Within strained cells' levels (r2SCAN, without spin-orbit coupling), ordered LiHf₀.₅Ti₀.₅IrGe₀.₅Si₀.₅ [P-4m2, #115] (temperature: 900, bands: hse06, carriers: holes, doping: 19) is found to have a holes' deformation potential of 1.6 eV.